Simulation summary

According to optB88-vdW, Al4P3Bi (space group R3m) has a mean density of states in a window of roughly ±0.2 eV centred on EF of 0.113 states/eV per atom.
At the PET-OMAD-S (machine-learned potential) level, LaRhP (space group P-6m2) shows a lowest optical phonon frequency at Γ (imaginary shown as negative) of 94.62 cm^-1.
At the PBEsol level, Ti6PdPt (space group Pm-3) (+2.25% (110) biaxial strain) (remark: without LO-TO splitting) shows a top zone-centre optical mode of 299 cm^-1.
According to HSE06, CsPbCl3 (cesium lead chloride) (space group Pm-3m) (constrained to the CsYbCl3 lattice) has a calculated energy band gap of 2.2 eV.